DFT results

Ti3Nb3GeSi2(10-10) surface [P-62m], d_slab = 5.9 Å | HSE06 | theoretical electronic band gap 0.0 eV
greenockite (CdS) | optB88-vdW | theoretical widest gap in the density of states around E_F 1.042 eV | theoretical electronic gap between occupied and empty levels 1.042 eV [measured: band gap 2.4 eV (greenockite)]
Ti3Pt [Pm-3n], Cd substituting for Ti, 1 in 24 | HSE06 | substitutional energy 0.9 eV
BaMg2Ge2(100) surface [I4/mmm], d_slab = 6.9 Å | PBEsol | theoretical electronic band gap 0.0 eV
CsKCl2F2 [I4mm], v_Cl[0] center (5-fold site), 30-atom supercell | HISS | theoretical electronic gap between occupied and empty levels 4.017 eV | total magnetic moment per cell 1 μ_B | largest atomic spin magnetic moment 0.566 μ_B
Ca2PtP, (010)-oriented slab, thickness: approx. 9 Å, indexing: ordered cell, substitution: Ba for outermost Ca | vdW-DF3-opt1 | electron work function 2.7 eV
YInSe3 [P3m1], v_Se[0] center (next to 1 In), 35-atom supercell | r2SCAN+D3(BJ)-ATM | theoretical widest gap in the density of states around E_F 1.452 eV | theoretical electronic gap between occupied and empty levels 1.452 eV
SnGe3S2Se2 [Cm] | SOGGA11 | theoretical widest gap in the density of states around E_F 0.729 eV | theoretical electronic gap between occupied and empty levels 0.729 eV